DFT results

BLYP run on Al2 Ga1 In2 P5 (I-4m2, #119) finished: electron effective mass = 0.10 m₀
HISS run on S4 Sc2 Sn1 (C2/m, #12) finished: electron effective mass = 0.39 m₀